- β-Si3N4 (0001) surface without adsorbates, C atom (in C2H5O; bonded to 3 H and C) of reacted EtOH (split into C2H5O (on Si) and H (on N)), coverage 0.67 per nm²: r2SCAN on r2SCAN+rVV10 geometries (remark: the surface is metastable, as it has a lower form; other products may be lower) ground-state QTAIM charge of C 0.04 e, Bader charge on core-ionised C, counting the hole's positive charge -1.09 e, Bader electron gain ΔN of the adsorbate in response to core ionization (overestimates the transferred charge) 0.09
- clean RuAl(110) surface, C atom (in CF; bonded to F, and to 2 Ru of the surface) of reacted CF2 (split into CF (on Ru) and F (on Al)), coverage 1.00 per nm²: r2SCAN on r2SCAN+rVV10 geometries (remark: other products may be lower) ground-state QTAIM charge of C -0.03 e, Bader charge on core-ionised C, counting the hole's positive charge -0.48 e, Bader electron gain ΔN of the adsorbate in response to core ionization (overestimates the transferred charge) 1.17